First-principles data

LAK on r2SCAN geometries gives an O atom (bonded to 1 In and 2 Ga at 1.78 to 2.25 Å) in a-InGaO (In:Ga = 1:2) (defect-free, quenched sample 4) (remark: such values missed their lab check; a learned potential made the glass) an electric quadrupole coupling constant C_Q of the O-17 nucleus of 4.39 MHz.
r2SCAN with semicore states gives an O atom (bonded to 3 In and 1 Ga at 1.93 to 2.36 Å) in amorphous In-Ga oxide (In:Ga = 2:1) (defect-free, quenched sample 5) (remark: such values missed their lab check; a learned potential made the glass) an electric quadrupole coupling constant C_Q of the O-17 nucleus of -3.14 MHz.